First-principles data

compound; symmetry; system; method; remark; result
α-Al2O3; R-3c; Ge on Al's site next to Ge on Al's site, charge +1, spin 1/2, about C3 symmetry, nucleus: O with 4 Al at 1.85 to 1.97 Å, 4.19 Å from the atom with the most spin, mean of 3 alike; HSE06; this charge is never the stable one; "isotropic ¹⁷O HFCC -4.12 MHz; electron–nuclear dipolar coupling constant T for ¹⁷O (A∥ = A_iso + 2T) -0.59 MHz; ¹⁷O quadrupolar coupling constant CQ 2.24 MHz; EFG asymmetry parameter η 0.28; N↑ − N↓ in the atom's Voronoi cell 0.003 electrons; net p-electron spin within the atom's projector augmented-wave sphere 0.002 electrons"
monoclinic HfO2; P21/c; Sc on Hf's site next to W on Hf's site, charge 0, spin 1/2, about C1 symmetry, nucleus: O with 1 W at 2.13 Å and 3 Hf at 2.17 to 2.28 Å, 2.13 Å from the atom with the most spin; r²SCAN on HSE06 geometries; in a test radical the isotropic part was over 25% off the all-electron value; "isotropic ¹⁷O HFCC -5.18 MHz; electron–nuclear dipolar coupling constant T for ¹⁷O (A∥ = A_iso + 2T) -5.17 MHz"
monoclinic ZrO2; P21/c; Os on Zr's site, charge +3, spin 1/2, about C1 symmetry, nucleus: O with 1 Os at 1.82 Å and 2 Zr at 2.30 to 2.32 Å, 1.82 Å from the atom with the most spin; PBEsol on HSE06 geometries; -; "isotropic ¹⁷O HFCC -0.25 MHz; electron–nuclear dipolar coupling constant T for ¹⁷O (A∥ = A_iso + 2T) -12.1 MHz; ¹⁷O quadrupolar coupling constant CQ 5.53 MHz; N↑ − N↓ in the atom's Voronoi cell 0.064 electrons"
HZO; Pc, monoclinic; W_Hf-Y_Hf complex, polar orthorhombic phase, Hf and Zr in alternate (001) planes, charge -1, spin 1, about C1 symmetry, nucleus: O with 1 W at 2.06 Å, 2 Zr at 2.11 to 2.22 Å and 1 Y at 2.35 Å, 2.06 Å from the atom with the most spin; PBEsol on HSE06 geometries; -; "isotropic ¹⁷O HFCC 1.41 MHz; electron–nuclear dipolar coupling constant T for ¹⁷O (A∥ = A_iso + 2T) 2.53 MHz; ¹⁷O quadrupolar coupling constant CQ -2.58 MHz; N↑ − N↓ in the atom's Voronoi cell 0.069 electrons"
rutile germanium dioxide; P42/mnm, tetragonal; Hg_Ge defect, charge -1, spin 1/2, about D2h symmetry, nucleus: O with 2 Ge at 1.83 to 1.85 Å and 1 Hg at 2.09 Å, 2.09 Å from the atom with the most spin, mean of 4 alike; r²SCAN on HSE06 geometries; in a test radical the isotropic part was over 25% off the all-electron value; "isotropic ¹⁷O HFCC -63.3 MHz; electron–nuclear dipolar coupling constant T for ¹⁷O (A∥ = A_iso + 2T) -27.6 MHz"